Computed values

formula  symmetry  functional  calculated band gap [eV]
orthorhombic AgAs  P2_12_12_1  HSE06  0.69